Simulation summary

Task: estimate the SCAN+rVV10 result for a neutral Cr-on-Zn antisite in Zn2CrAl3O8 in R-3m (28-atom cell).
Answer: net spin magnetic moment per cell 10 μB and largest local spin magnetic moment μ$_{spin}$ 3.623 μB